With r²SCAN+rVV10, we obtain for Cs2HfAl2As4 (space group P42/mcm) a formation enthalpy of -0.76 eV atom⁻¹.